[rev-vdW-DF2] SiI3 adsorbed on Si-terminated C49-TiSi2(021) (axes a < c < b) (remark: the surface itself rearranges; an adsorbate has partly split; some starts fell apart, so it may be short-lived): minimum Si-Si bond length between adsorbate and surface = 2.42 Å, shortest interfacial I–Si bond, adsorbate I to surface Si = 2.73 Å, shortest interfacial I–Ti bond, adsorbate I to surface Ti = 2.92 Å, longest I–Si bond in the adsorbed species = 3.08 Å
[rev-vdW-DF2] SiClI on Si-terminated tetragonal WSi2(112): minimum Si-Si bond length between adsorbate and surface = 2.28 Å, shortest interfacial Si–W bond, adsorbate Si to surface W = 2.54 Å, Cl–Si bond length in the adsorbate = 2.09 Å, Si–I bond length in the adsorbate = 2.51 Å